Computed values

Ru(10-10) with 1.1 Cl per nm² on its terrace, etch step *RuOCl2 + *Cl → RuOCl3(g) (the Ru is an adatom, and takes Cl from the terrace), 0.92 nm² cell
functional: r2SCAN+rVV10
remark: r2SCAN+rVV10's magnetism here may be an artefact
Ru-Cl distance at the transition state (a bond that the reaction forms): 3.31 Å
Ru-Cl distance at the transition state (a bond that the reaction breaks): 3.71 Å
lower bound on the transition state's imaginary frequency: 68 cm-1